First-principles data

r2SCAN shifted to the HSE06 gap run on tetragonal Li2SrSnO4 (space group I-42m, no. 121) finished: ordinary-ray index of refraction at a wavelength of 589 nm = 1.83, index of refraction for c-polarized light (589 nm) = 1.87